Computed values

At the ωB97M-V//r²SCAN+rVV10 level, the reaction N-H* + N-SiH2(NEt2)* → (N)2SiH2* + HNEt2 (later ligand exchange; following N-H* + SiH2(NEt2)2 → N-SiH2(NEt2)* + HNEt2; the grafted Si is bonded to one NH of the surface) on β-Si$_3$N$_4$ (0001) surface with NH$_2$ and NH densities of 6.0 and 6.0 nm⁻², respectively (A = 1.50 nm² per surface cell) (remark: r2SCAN+rVV10 missed its lab check on barriers) shows an activation energy of 2.04 eV and a reverse activation energy from the adsorbed products of 1.80 eV.